BaNd3CuTe4 in R3m, no. 160
functional: r2SCAN
width of the hyperbolic energy window: 0.00 eV
chroma: 2
L*: 59
a*: 0.00
b* color value (+ yellow, − blue): 2
minimum principal-axis plasma energy ħω_p,min: 3.21 eV